Simulation summary

Σ43 (335)[1-10] symmetric tilt grain boundary in rock-salt TaC | PBEsol (remark: not checked against measurements) | W_sep 5.40 J m⁻²
ZnInGaO4 in R3m, As on In's site, ordered model, neutral | PBEsol | d(As–O) for the 2 closest O atoms 2.12 Å | force constant k of the As–O stretch (2 nearest O atoms) 0.4 eV/Å² | As–O distance (3rd nearest O atom) 2.14 Å | spring constant for stretching between arsenic and the 3rd closest oxygen atom 0.2 eV/Å² | distance between As and its 4th closest O neighbour 2.17 Å | bond-stretching force constant k between As and its 4th closest O atom -0.1 eV/Å²
a-BN (sp²), reaction B-N + NH3 → B-NH2 + H-N of one molecule with one B-N bond, at one 1.47 Å bond picked as typical, with the attacked B bonded to 3 N, and the leaving N to 3 B at angles of 110° and 122° to the bond | PBE0-D3(BJ) on r2SCAN+rVV10 geometries (remark: the same calculation in r2SCAN+rVV10 missed its lab check on reaction energies; the glass is a bond-switching model; other bonds change too; the attacked bond doesn't fully break) | E(product) − E(empty glass) − E(free molecule) 0.53 eV
N_O in amorphous In-Ga-Zn-O (In:Ga:Zn = 10:1:1), at an O site originally bonded to In at 2.08 Å, Zn at 2.09 Å, In at 2.11 Å, In at 2.52 Å, Fermi level at the conduction band minimum, against ½N2 and ½O2 | HSE06 (relaxed in HSE06) (remark: a learned potential made the glass; not checked against measurements, and a related check on crystals missed; one site in one model; may include the glass's own relaxation) | E_f (q = +1) 5.10 eV | E_f (q = -1) 4.23 eV
CH2NH* → CH2* + NH* on Si-terminated IrSi(011) (b < a < c) | r2SCAN+rVV10//rev-vdW-DF2 (remark: the same calculation in rev-vdW-DF2 missed its lab check) | activation energy from the adsorbed reactant 1.66 eV | Ea,app (from the gas-phase reactant) -0.31 eV
alpha-Si3N4, Zr replacing Si (Zr_Si), on the 6c site with 4 N neighbours at a mean 1.74 Å | HSE06 (remark: less sure for a partly filled d or f shell; the carriers may be the host's own; a charge may not be stable; the host's gap may be too narrow) | (3-/-) level relative to the valence band maximum 5.54 eV | (3-/-) level's depth below the conduction band minimum 0.60 eV | (4-/3-) level relative to the valence band maximum 5.68 eV | (4-/3-) level's depth below the conduction band minimum 0.45 eV
rutile TiO2/ZrO2 (001) superlattice, 3 and 1 cation planes in turn, stress-free, space group Imma, the ideal rutile cell's axes a ≤ b, single domain at 0 K and fixed strain | r2SCAN+rVV10 with PBEsol's Born charges and ε∞ (remark: this method missed its lab check; undoped rutile TiO2 comes out much too soft) | average total (electronic + ionic) dielectric constant 133 | static k value (out of plane) 265 | a-axis static dielectric constant 66.2 | b-axis static dielectric constant 66.2 | static permittivity parallel to the c axis 265
Mo((CH3)3CN)N adsorbed on Mo/N-terminated β-Mo2N(001) | rev-vdW-DF2 (remark: the program warned about an electronic state) | shortest Mo(adsorbate)–Mo(surface) bond length 2.65 Å | minimum adsorbate–surface N–Mo distance 1.86 Å | d_C–C of the adsorbed species 1.54 Å | longest Mo-N bond length in the adsorbate 1.93 Å | C-N bond length of the adsorbed species 1.45 Å
zinc-blende SiGe, vacancy–P complex (Vac_Si–P_Ge), an ordered alloy, charge 0, spin 1/2, about Cs symmetry, nucleus: Si with 4 Ge at 2.40 to 2.41 Å, 6.1 Å from the atom with the most spin, mean of 2 alike | PBEsol on HSE06 geometries (remark: the isotropic part lacks core polarization) | isotropic hyperfine interaction with the ²⁹Si nucleus -12.7 MHz | anisotropic part b of the silicon-29 hyperfine interaction (where A∥ = a + 2b) -2.25 MHz
a free-standing (100) film of 2 cation layers cut from rutile (P42/mnm) SnO2, bare | r2SCAN+rVV10 (remark: not checked against measurements) | magnitude of the in-plane cation–anion polar displacement at the film center 0.276 Å | magnitude of the out-of-plane cation–anion polar displacement at the film center 0.000 Å
gas-phase dissociative ionization e⁻ + AlH(SiMe3) → Al(SiMe3)⁺ + H + 2 e⁻ | PBE0-D3(BJ)//ωB97X-D3(BJ) (remark: not checked against measurements) | 0 K thermochemical threshold energy 8.76 eV
Rh(CH2CHCH)* → Rh* + CH2CHCH* on the Rh(211) surface | harmonic transition-state theory on optB88-vdW//rev-vdW-DF2 (remark: the same calculation in rev-vdW-DF2 missed its lab check on barriers; the saddle has no imaginary mode on a rigid slab) | log10 k_fwd (s⁻¹) at 200 °C 8.1 | log10 k_fwd (s⁻¹) at 300 °C 8.9 | log10 k_fwd (s⁻¹) at 400 °C 9.4 | log10 of the backward rate constant in site⁻¹ s⁻¹ at 300 °C and unit coverages 10.7